Calculated properties

With PBEsol, we obtain for Ag4SrPbO4 in C2, #5 (remark: doubtful: the cell and its end members may not have kept one structure) a ΔH_mix relative to Ag2PbO2 (C2/c) and Ag2SrO2 (C2/c) of 0.349 meV atom⁻¹.